First-principles data

CaO₈TeZr₂ (Cmmm); AM05; electron effective mass m*: 0.79 mₑ
ordered Cs₀.₂₅Li₀.₇₅Cl (Cmmm); GGA-PBEsol; highest zone-center phonon frequency of the computed cell: 311.3 cm⁻¹
silver platinum fluoride Ag₂PtF₆ (R-3), +1.5% shear, axes [1-100] and [0001]; GGA-PBEsol; total energy per atom referenced to zero strain: 0.065 meV atom⁻¹; shear stress: 0.096 GPa
MgAgZn2 (I4/mmm); GGA-PBEsol; density of states within about 0.2 eV of the Fermi energy: 0.252 states/eV per atom; avg. Fermi velocity vF: 10.45 10⁵ m/s; modulus of rigidity (Hill average): 28.16 GPa; aggregate Young's modulus Y (VRH): 75.67 GPa; second-order elastic constant C11: 103.0 GPa; second-order elastic constant C12: 69.75 GPa
CHf₂NNb₂ (Cmmm); HSE; density of states within about 0.2 eV of the Fermi energy: 0.385 states/eV per atom
Ti2Ni (I4/mcm), on the lattice of Hf2Ni; HSE (remark: without LO-TO splitting); highest Γ-point phonon frequency: 197 cm⁻¹
ordered Mg₀.₇₅Zn₀.₂₅Se (R-3m); HSEsol; computed E_gap: 1.7 eV
ordered Sn₀.₅Ge₀.₅Se₂ (C2), uniaxially strained by -3% along [100], zero transverse strain; HSE; lowest ω_opt(Γ) (< 0 if imaginary): 48.58 cm⁻¹
Ga5Al2As4Sb3 (R3m), -1.5% biaxial strain in the (10-10) plane; r²SCAN; cell volume per atom: 25 Å3/atom
potassium thallium lead chloride KTlPb₂Cl₆ (R3), (10-10)-plane biaxial strain: +3%, cell clamped out of plane; r²SCAN; low-frequency dielectric constant: 26
Ge₅Si (P3m1); r²SCAN; a-axis length: 3.981 angstrom; lattice parameter c: 9.744 angstrom; ρ_calc: 4.857 g/cm³; mean nearest-neighbour (NN) spacing: 2.426 angstrom; minimum first-shell distance around Ge: 2.399 angstrom; first-shell Ge bond distance (max.): 2.460 angstrom
ordered InAs₀.₈P₀.₂ (Imm2); r²SCAN; formation enthalpy: -0.4 eV per atom
TiAu4 (I4/m), +0.8% biaxial strain in the (110) plane; GGA-PBEsol (remark: doubtful: the average over energy may be far from the value at the Fermi level itself, and can even change the other way); density of states within about 0.2 eV of the Fermi energy: 0.704 states/eV per atom
BrH₄ILiNaO₂ (Pm); GGA-PBEsol; highest zone-center phonon frequency of the computed cell: 3343 cm⁻¹
Mg-Sn compound MgSn₅ (P-6m2); mBEEF; cell volume per atom: 25 Å3/atom
Hg₂Li₂PSb (R3m), lattice fixed to that of Li₂Cd₂PSb; GGA-PBEsol; mean nearest-neighbour (NN) spacing: 2.647 angstrom; ⟨dNN⟩ (Hg site, 10-fold coordination): 3.003 angstrom